the aqueous equilibrium [TaO(OH)4(H2O)]⁻ + H4SiO4 ⇌ [TaO(H3SiO4)(OH)3(H2O)]⁻ + H2O, ligand, in any protonation state: silicate | ωB97M-V/SMD//B3LYP-D4 with 12 explicit outer waters (remark: not checked against measurements, and ωB97M-V/SMD's mean absolute error on binding constants is 1.8 log units) | log K value for the reaction at 25 °C 3.9 | standard molar Gibbs energy of reaction at 25 °C -22.1 kJ mol⁻¹